Calculated properties

When Li3VSe2S2 (Cmm2) is calculated with r²SCAN with spin–orbit coupling, the Eg (r2SCAN+SOC) is 1.83 eV.
When Li2Ba2AsP (P-6m2, hexagonal) is calculated with r²SCAN with spin–orbit coupling, the Eg (r2SCAN+SOC) is 1.26 eV.
We ran r²SCAN with spin–orbit coupling on BaTaF7 (P21/m, monoclinic) and found that its Eg (r2SCAN+SOC) is 6.35 eV.
When Ca3ZnGe5O14 (P321, trigonal) is calculated with r²SCAN with spin–orbit coupling, the Eg (r2SCAN+SOC) is 3.26 eV.
We ran r²SCAN with spin–orbit coupling on Rb2AgLuI6 (Fm-3m, cubic) and found that its Eg (r2SCAN+SOC) is 2.48 eV.
When ZnIn2F4 (I4/mmm, tetragonal) is calculated with r²SCAN with spin–orbit coupling, the Eg (r2SCAN+SOC) is 2.84 eV.
We ran r²SCAN with spin–orbit coupling on C18H14Cl2N2Pd (C2/c, monoclinic) and found that its Eg (r2SCAN+SOC) is 2.48 eV.
We ran r²SCAN with spin–orbit coupling on BaPtS6 (P-1, triclinic) and found that its Eg (r2SCAN+SOC) is 1.62 eV.
We ran r²SCAN with spin–orbit coupling on zinc phosphorus triselenide (Zn2P2Se6) (R-3, rhombohedral) and found that its Eg (r2SCAN+SOC) is 1.69 eV.
When Sr3AgSbO6 (R-3c) is calculated with r²SCAN with spin–orbit coupling, the Eg (r2SCAN+SOC) is 2.42 eV.
We ran r²SCAN with spin–orbit coupling on Cs2Cd(SeO3)2 (R-3m) and found that its Eg (r2SCAN+SOC) is 4.36 eV.
We ran r²SCAN with spin–orbit coupling on Na3LiZn2H8 (P-3m1, trigonal) and found that its Eg (r2SCAN+SOC) is 4.58 eV.